DFT (r2SCAN) run on Ga4Ni4YLaMg2 (C2/m) finished: mean bond length at the La site for 14-fold coordination = 3.310 angstrom, mean bond length at the Y site for 14-fold coordination = 3.280 angstrom
DFT-PBEsol run on Pt4Sc4GdLaMg2 (C2/m) finished: mean bond length at the La site for 14-fold coordination = 3.318 angstrom, mean bond length at the Gd site for 14-fold coordination = 3.290 angstrom